Computed values

At the HISS level, L1₂-ordered Pt₃Ag shows a theoretical VBM–CBM gap of 0.00 eV.
According to HSE06 hybrid DFT, α-strontium metasilicate in C2/c, No. 15 (+3.6% biaxial strain parallel to (001), zero out-of-plane strain) has a theoretical VBM–CBM gap of 6.08 eV.
At the HSE06 hybrid DFT level, wurtzite zinc(II) sulfide shows a lowest zone-center optical phonon frequency (negative if imaginary) of 72.58 1/cm.
At the GGA-PBEsol level, Sc3Se2S2 in C2/m (+3% biaxial strain in the (001) plane, other dimensions held) shows a lowest zone-center optical phonon frequency (negative if imaginary) of 98.35 1/cm.
According to HISS, V₂RhSi₂ in P4/mbm, No. 127 (cell parameters taken from Ti₂RhSi₂) has a theoretical VBM–CBM gap of 0.00 eV.
According to revTPSS, Ca₂RuRhGe₂ in P4̄m2, No. 115 (cell parameters taken from Sr₂RuRhGe₂) has a density of electronic states g(E) within roughly 0.2 eV on either side of the Fermi level of 0.586 states/eV per atom.
According to HSE12s, Ti₃NbMoGe₃ in P4mm, No. 99 has an average volume per atom of 16.1 Å³/atom.
At the HSE06 hybrid DFT level, Cu2HgGeS2Te2 in C2 (+1% biaxial strain in the (010) plane) shows a theoretical VBM–CBM gap of 0.73 eV.
At the TPSS level, Al₃BN₂P₂ in P4̄m2, No. 115 shows a formation energy from the elements of -0.78 eV atom⁻¹.
According to BLYP, Sr₂LuAsO₆ in Fm3̄m, No. 225 has an ω_max(Γ) of the simulation cell of 735.0 1/cm, a ν_VRH of 0.261, a vL (polycrystal) of 6.099 km/s, a transverse acoustic velocity vT in polycrystalline form of 3.471 km/s and a Debye temperature from elastic wave velocities of 482.9 K.
At the HSE06 hybrid DFT level, chalcopyrite CuBSe2 in I-42d (-3% biaxial strain in the (100) plane) shows a lowest zone-center optical phonon frequency (negative if imaginary) of 66.35 1/cm.
According to r2SCAN meta-GGA, BaPtAl₂ in R3m, No. 160 has a basal-plane ρλ of 19.58 10⁻¹⁶ Ω m² and a (ρλ)_c of 17.23 10⁻¹⁶ Ω m².
At the SevenNet-l3i5 (machine-learned potential) level, W₂RuIr in I4/mmm, No. 139 shows an arithmetic mean of the Voigt and Reuss shear moduli of 96.80 GPa, an E_Hill of 263.8 GPa, an elastic tensor component C11 of 372.6 GPa, an elastic tensor component C12 of 298.6 GPa, an elastic tensor component C13 of 271.4 GPa and an elastic tensor component C33 of 458.1 GPa.
According to PET-OMAD-S (machine-learned potential), Al₄N₃P in Pm, No. 6 has an arithmetic mean of the Voigt and Reuss shear moduli of 73.25 GPa, an E_Hill of 189.2 GPa, a ν_VRH of 0.292, a HV (empirical estimate) of 11.06 GPa, a vL (polycrystal) of 9.112 km/s and a transverse acoustic velocity vT in polycrystalline form of 4.940 km/s.
At the r2SCAN meta-GGA level, Pt₅NiSi₃ in Amm2, No. 38 shows a formation energy from the elements of -0.66 eV atom⁻¹.
At the GGA-PBEsol level, CsLiCu₂Br₄ in I222, No. 23 shows a me* of 0.55 m₀.